Calculated properties

r2SCAN+rVV10 gives the reaction GeCl4(g) → GeCl3* + Cl* (dissociative adsorption; GeCl3 goes to the Sn atom and Cl to the Ge atom) at neighbouring atoms of two dimers in one row (bare Ge and bare Sn) on otherwise H-terminated Ge(001)-(2×1) (2.56 nm² slab cell) (remark: this method missed its lab check on barriers; a lower path may exist) a surface reaction barrier from the adsorbed reactant, E_act of 0.34 eV, a TS energy vs. separated reactants of -0.14 eV, a reverse barrier of 2.26 eV and an overall kinetic barrier (largest cumulative energy climb between any state and a later one) of 0.34 eV. HSE06 on r2SCAN geometries gives cubic BN (F-43m) with Si on 1.56% of the N sites (1.3×10²¹ cm⁻³) (periodic array of neutral dopants, at the undoped r2SCAN lattice, site symmetry 3m, no spin-orbit coupling) (remark: not checked against measurements; another form is close in energy, and other methods may prefer it) a calculated mean energy of the second-lowest minority-spin Si p level in the gap (above the valence band edge) of 3.42 eV, a calculated bottom of the second-lowest minority-spin Si p level in the gap (above the valence band edge) of 3.15 eV, a calculated top of the second-lowest minority-spin Si p level in the gap (above the valence band edge) of 3.64 eV, a filling of the second-lowest minority-spin Si p level in the gap of 0.0 % and a share on Si of the second-lowest minority-spin Si p level in the gap of 28 %. DFT (r2SCAN) predicts that a Ga atom (bonded to 4 O; 3.42 Å from the defect) at an O vacancy (charge 0; the missing O was bonded to 3 In; nearest metals In at 1.9 Å, In at 1.9 Å, In at 2.5 Å, In at 3.0 Å and Ga at 3.4 Å) in amorphous indium gallium zinc oxide with an atomic ratio of In:Ga:Zn = 3:2:1 (remark: not checked against measurements; a learned potential made the glass; with the core hole its sign may differ) has an initial-state chemical shift of the Ga 1s binding energy from its mean in the defect-free film of 0.06 eV and an initial-state contribution to the Ga 1s binding energy shift, referenced to the same atom with no defect present of -0.01 eV. LAK on r2SCAN geometries gives an O atom (bonded to 4 In; 3.74 Å from the defect) at interstitial H (charge -1; as H on metal; nearest metals In at 1.7 Å, Zn at 2.2 Å, Ga at 3.0 Å, In at 3.1 Å and In at 3.5 Å) in amorphous In-Ga-Zn oxide (In:Ga:Zn = 10:1:1) (remark: such values missed their lab check; a learned potential made the glass; usually not the lowest form at this charge; includes a lasting rearrangement of the glass) a ¹⁷O quadrupolar coupling constant C_Q of 2.03 MHz. DFT (r2SCAN) predicts that Mg substituting for Si at an undissociated screw dislocation in Si in Fd-3m, cubic (Burgers vector 1/2⟨110⟩, line along ⟨110⟩, core structure: glide set, reconstructed with a double period, one defect per 15.4 Å of line) (remark: this method missed its lab check) has a defect–dislocation binding energy at midgap EF, q = 0 at the core and q = -1 in the bulk, positive for attraction of 1.29 eV, a binding energy to the dislocation in charge state 0 (positive = attractive) of 1.41 eV and a binding energy to the dislocation in charge state -1 (positive = attractive) of 1.19 eV. DFT (r2SCAN) gives Fe diffusion along the coincidence interface of Cu(111) with β-Si3N4(0001) (matched at 9:1 surface cells, rotated by 0°, Si3N4 strained by -0.3% and -0.3%) (remark: this method missed its lab check; an idealized interface) an energy of Fe in the substitutional position above its ground-state configuration there of 0.00 eV, a substitutional iron–copper vacancy pair energy relative to the most stable iron state there of 0.66 eV and a Fe interstitial(cy) energy relative to the Fe ground-state configuration there of 0.51 eV. LC-ωPBE-D3(BJ)/SMD//B3LYP-D4 gives neutral aqueous hydrolysis of Si(OSiH3)(OH)2–OSiH3 (a cluster mimicking SiO2) at the Si–O bond (1 M etchant, no further explicit water, associative pathway, an alternative to the lowest one found) (remark: this method missed its lab check) a free energy of activation ΔG_act (25 °C, max. rise from reactants or any prior minimum) of 144.7 kJ/mol. DD-PBE0 on HSE06 geometries gives the W_Hf-Al_Hf complex in ZrHfO4 in Pc, monoclinic (polar orthorhombic phase, Hf and Zr in alternate (001) planes, charge -2, spin 3/2, about C1 symmetry, nucleus: Zr with 7 O at 2.04 to 2.24 Å, 3.39 Å from the atom with the most spin) (remark: not checked against measurements) a ⁹¹Zr quadrupole coupling constant CQ of 16.3 MHz. rev-vdW-DF2 predicts that the reaction Ni(dmap)2* → Ni(CH3N(CH3)CH2C(CH3)O)(dmap)* + H* on Al/Ni-terminated NiAl(110) precovered with 11.0 H per nm² (1.64 nm² cell, dmap: 1-dimethylamino-2-propoxide) (remark: this method missed its lab check on clean surfaces' barriers; the saddle has no imaginary mode on a rigid slab) has an energy barrier for the surface reaction from the adsorbed initial state of 1.62 eV and a coverage-induced shift of the transition-state energy from its clean-surface value, both relative to the gas phase of 0.37 eV. r2SCAN+rVV10 predicts that adsorbed Mg cluster of size n = 3 on Ti(0001) (minimum-energy configuration found, non-reacted with the surface) (remark: this method missed its lab check; the slab's magnetism may be an artefact) has an energy released per atom when isolated adatoms aggregate into the cluster (positive if exothermic) of -0.07 eV, a formation energy per atom relative to the bulk metal of -0.26 eV and a binding energy per atom relative to free atoms (positive = bound) of 2.07 eV. r2SCAN+rVV10//rev-vdW-DF2 gives the reaction 13/6 [Al(N(CH3)2)3]2(g) + ZrCl4(g) → ZrAl3(s) + 4/3 AlCl3(g) + 13 CH3NCH2(g) + 13/2 H2(g) (remark: this method missed its lab check, putting depositions too far uphill) an electronic contribution to the reaction energy of 24.68 eV, a free energy change of the reaction at 200 °C, 1 bar of each gas of 9.08 eV, a free energy change of the reaction at 300 °C, 1 bar of each gas of 6.34 eV and a free energy change of the reaction at 400 °C, 1 bar of each gas of 3.60 eV. r2SCAN+rVV10 on rescaled PBEsol geometries predicts that the Ge solute atom at the (110) surface of Mo in Im-3m, cubic (surface: vicinal (5 4 -1) (no reconstruction), step-edge direction: [1-11], terrace width: 11.5 Å, coverage: 1 Ge per 8.1 Å of step) (remark: this method missed its lab check) has a terrace-to-step segregation energy (lowest-energy site on each, positive for enrichment at steps) of 0.36 eV, a change in step energy per unit length on moving Ge from the terrace to the step of -44 meV/Å, a log10 of the step-to-terrace site occupancy ratio (most stable site of each, dilute Boltzmann estimate at 25 °C) of 6.0, a log10 of the step-to-terrace site occupancy ratio (most stable site of each, dilute Boltzmann estimate at 200 °C) of 3.8 and a log10 of the step-to-terrace site occupancy ratio (most stable site of each, dilute Boltzmann estimate at 400 °C) of 2.7. DFT (r2SCAN) predicts that an O atom (bonded to 2 In and 1 Ga; 3.95 Å from the defect) at interstitial H (charge -1; as a hydroxyl; nearest metals Ga at 2.4 Å, In at 2.5 Å, In at 2.7 Å, In at 2.9 Å and In at 3.0 Å) in amorphous In-Ga oxide (In:Ga = 2:1) (remark: such values missed their lab check; a learned potential made the glass; the structure isn't a minimum in HSE06; it may ionize in a larger cell; metals trap two of the electrons, and in HSE06 such forms are almost never as stable as charge +1) has a ¹⁷O quadrupolar coupling constant C_Q of 5.16 MHz and a quadrupolar asymmetry parameter ηQ of 0.74. r2SCAN+rVV10 gives a C atom (in C5HF6O2; bonded to H and 2 C) of reacted hexafluoroacetylacetone (enol) (split into C5HF6O2 (on Hf) and H (on O)) on aminated (001) surface of monoclinic HfO2 with 3.8 bridging NH2 and 3.8 bridging OH groups per nm² (coverage 0.95 × 10¹⁴ cm⁻²) (remark: the surface is metastable, as it has a lower form; other products may be lower) an interatomic distance between bonded C and H atoms of 1.08 Å, a shortest C–C bond length of 1.39 Å, a d_max(C–C) of 1.41 Å and a perpendicular height above the outermost heavy atom of the adsorbate-free substrate of 3.2 Å. RPBE on r2SCAN geometries gives the recoil ejection of ZnF from the surface of wurtzite ZnO (10-10) slab, initially bare and then modified by exchanging O for 2 F (4.5 per nm²) (outward normal kick, whole ZnF moiety with shared ligands, anchored by 1 Zn-O, 4 Zn-F and 1 F-Zn bonds, Zn 0.88 Å below the highest atom, 1.34 nm² cell, 0 K) (remark: not checked against measurements) an energy to remove a neutral ZnF fragment to infinity without any relaxation of 6.15 eV. DFT (r2SCAN) predicts that an O atom (bonded to 1 In and 4 Zn; to 1 In and 3 Zn without the defect; 2.95 Å from the defect) at interstitial H (charge +1; as a hydroxyl; nearest metals Zn at 2.4 Å, In at 2.5 Å, Zn at 2.5 Å, In at 2.6 Å and Zn at 2.7 Å) in amorphous indium gallium zinc oxide with an atomic ratio of In:Ga:Zn = 1:1:4 (remark: not checked against measurements; a learned potential made the glass; includes a lasting rearrangement of the glass; without the cell's charged background, about 0.2 eV higher per unit of positive charge; with the core hole its sign may differ) has an initial-state chemical shift of the O 1s binding energy from its mean in the defect-free film of -0.12 eV and an initial-state contribution to the O 1s binding energy shift, referenced to the same atom with no defect present of 0.20 eV. DD-PBE0 on HSE06 geometries predicts that Co on Ga's site in wurtzite GaN in P63mc (charge +1, spin 5/2, about C3v symmetry, nucleus: N with 1 Co at 1.90 Å and 3 Ga at 1.99 Å, 1.9 Å from the atom with the most spin) has an isotropic part of the nitrogen-14 hyperfine tensor of 7.16 MHz, a nitrogen-14 anisotropic hyperfine parameter (A∥ − a)/2 of 1.61 MHz, a ¹⁴N nuclear quadrupole coupling constant of 0.07 MHz and a net unpaired spin inside the atomic Voronoi polyhedron of 0.364 electrons. DFT (r2SCAN) predicts that C on Ge's site next to C on Ge's site in diamond-cubic Ge in Fd-3m (net spin 0 μB at charge -2 and 1 μB at charge -3, in a metastable form at charge -2) (remark: a lower electronic state was found; the pair isn't bound at some charges; such values missed their lab check) has a Franck–Condon relaxation energy in charge state -2 after a vertical transition from charge state -3 of 0.07 eV, a mean number of phonons emitted (Huang–Rhys factor) on relaxing in charge state -2 from the charge -3 geometry of 4.9, a 1D effective phonon energy ħΩ, charge -2, -2/-3 CCD of 15 meV, a Franck–Condon relaxation energy in charge state -3 after a vertical transition from charge state -2 of 0.10 eV, a mean number of phonons emitted (Huang–Rhys factor) on relaxing in charge state -3 from the charge -2 geometry of 5.8 and a 1D effective phonon energy ħΩ, charge -3, -2/-3 CCD of 17 meV. rev-vdW-DF2 gives the reaction N2H4* → 2 NH2* on Rh(111) precovered with 1.9 (EtCp) per nm² (simulation cell of 1.57 nm² in the surface plane) a breaking N–N bond length in the transition state of 1.93 Å, an imaginary frequency of the transition state (magnitude, rigid slab) of 303 cm⁻¹, a q_Bader(ads) at the TS of -0.08 e and a ZPE difference between transition state and initial state of -0.09 eV. PBEsol on r2SCAN geometries predicts that vacancy-mediated Pd diffusion in NbC in Fm-3m, cubic (on the C sublattice, in a pair with one C vacancy) (remark: not checked against measurements; the ideal crystal is unstable in this method) has a solute–vacancy binding energy (positive = attractive) of 0.00 eV. LAK on r2SCAN geometries predicts that a Ga atom (bonded to 4 O and 1 H; to 4 O without the defect; 1.79 Å from the defect) at an O vacancy with one H 2.5 Å away (charge -1; as H on metal; the missing O was bonded to 1 Ga and 3 Zn; the metals nearest to the vacant site are Ga at 1.6 Å, Zn at 1.6 Å, Zn at 1.7 Å, Zn at 2.5 Å and Ga at 3.2 Å) in amorphous gallium zinc oxide with an atomic Ga:Zn ratio of 1:5 (remark: such values missed their lab check; a learned potential made the glass; metals trap two of the electrons, and in HSE06 such forms are almost never as stable as charge +1) has a ⁷¹Ga NMR quadrupolar coupling parameter C_Q of 21.6 MHz. BEEF-vdW + harmonic transition-state theory on rescaled rev-vdW-DF2 geometries and vibrations predicts that fluorine outdiffusion at the tungsten (100) surface (F coverage 1.2 nm⁻², lowest-energy subsurface site (depth ≤ 2.15 Å) → lowest-energy adsorption site) (remark: not checked against measurements) has a common logarithm of the first-order rate constant (s⁻¹) at 200 °C of 8.2, a common logarithm of the first-order rate constant (s⁻¹) at 300 °C of 8.8 and a common logarithm of the first-order rate constant (s⁻¹) at 400 °C of 9.3. DFT (r2SCAN) predicts that an extra Sn atom in methyl-doped organosilicate glass (SiCOH) at one CH3 to three Si (net charge +1, mean of per-cell minimum-energy sites) (remark: this method missed its lab check; the glass is a bond-switching model) has a NN distance around Sn of 2.40 Å. r2SCAN+rVV10 predicts that the band of the Ir-C stretch of CH2 bonded to C and Ir (one mode per cell) at the reacting site before the step Et* + H* → C2H6 (earlier: C2H6 dissociates at a bond to H) on clean Ir(111) (lateral cell size 1.0 nm²) (remark: not checked against measurements) has an out-of-plane IR intensity per cell of 0.5 km/mol. DFT (r2SCAN) gives cubic BN (F-43m) with Zn on 3.12% of the B sites (2.7×10²¹ cm⁻³) (periodic array of neutral dopants, at the undoped r2SCAN lattice) (remark: not checked against measurements) a mean stress-free linear lattice strain of 0.853 %, a relative change in lattice parameter per unit dopant concentration of 3.21 Å^3 and a calculated strain-induced band-gap shift (dopant lattice strain only) of -0.034 eV. DFT (r2SCAN) gives Mo on In's site next to a vacancy of In in bixbyite In2O3 in Ia-3 (on the In site with 6 O neighbours at a mean 2.19 Å and the In site with 6 O neighbours at a mean 2.19 Å, net spin 0 μB at charge +2 and 1 μB at charge +1, in a metastable form at charge +1) (remark: one charge is never the lowest (negative U); from an extrapolated curve; such values missed their lab check) a Franck–Condon relaxation energy in charge state +1 after a vertical transition from charge state +2 of 0.83 eV and a mean number of phonons emitted (Huang–Rhys factor) on relaxing in charge state +1 from the charge +2 geometry of 21. r2SCAN+rVV10 on rescaled rev-vdW-DF2 geometries predicts that Ga_Ni in FM Ni(100) (site depth 3.4 Å) (remark: the same calculation in rev-vdW-DF2 missed its lab check on pure metals) has a formation energy of substitutional Ga on the Ni site relative to GaH3(g) − 3/2 H2(g) and ferromagnetic Ni(s) of -2.50 eV and a segregation energy E_seg with respect to the same type of site at a depth of 5.2 Å (negative if this site is favoured) of 0.04 eV. ωB97M-V/C-PCM//B3LYP-D4 gives the reaction SiF3-SiH2F + H2O (Si-Si cleavage, aqueous, Si cluster model) (associative route in pure H₂O, 3 explicit waters in addition to the reactants) (remark: this method missed its lab check; the change with temperature is unreliable) a log10(k_Eyring/s⁻¹) per bond at 80 °C in pure water of -2.2 and a log10(k_Eyring/s⁻¹) per bond at 160 °C in pure water of -0.9. hybrid DFT (HSE06) gives Si substituting for Ti in a stack of amorphous HfO2 sandwiched between TiN(001) electrodes (at interface 1 in the electrode's terminating plane, bound to 5 N + 1 O, defect density 8.6×10¹³ per cm²) (remark: one site in one model; only its sign was checked against measurements) a ΔΦe, positive for increasing effective work function of -0.09 eV. HSE06 ΔSCF on r2SCAN geometries gives the V_C-Mg_Si complex in 4H-SiC in P6_3mc, hexagonal (4H polytype, charge 0, on the C site with 4 Si at 1.88 to 1.90 Å and the Si site with 4 C at 1.88 to 1.89 Å, atom: Si with 3 C at 1.85 to 1.86 Å, 2.0 Å from the defect) (remark: such values missed their lab check; the frozen core may make Si's shifts 10 to 20% too large) a Si 2p core-level shift relative to the same site in the perfect crystal of 0.37 eV and a Si 2p XPS chemical shift vs. the mean of all silicon sites in the defect-free crystal of 0.35 eV. HSE06+D3(BJ) predicts that an O vacancy near the interface of amorphous Al2O3 on monolayer WSe2 (4.1 Å into the amorphous Al2O3 from interface 1, at a site bonded to 4 Al) (remark: one site in one model; a metastable level; this method missed its lab check) has a defect level (+1/0) above the valence band edge of monolayer WSe2 of 1.65 eV, an E_CBM(monolayer WSe2) − ε(+1/0) of 0.10 eV, a +1/0 CTL referenced to the VBM of amorphous Al2O3 of 3.99 eV and an energy from the +1/0 transition level up to the amorphous Al2O3 CBM of 1.45 eV. HSE06 on r2SCAN geometries gives an O atom (bonded to 3 Ga; 3.55 Å from the defect) at an O vacancy (charge +2; the missing O was bonded to 2 Ga and 1 Zn; nearest metals Ga at 2.2 Å, Zn at 2.5 Å, Ga at 2.9 Å, Ga at 3.0 Å and Ga at 3.2 Å) in amorphous indium gallium zinc oxide with an atomic ratio of In:Ga:Zn = 1:4:1 (remark: such values missed their lab check; a learned potential made the glass; includes a lasting rearrangement of the glass) a ¹⁷O quadrupolar coupling constant C_Q of 5.79 MHz.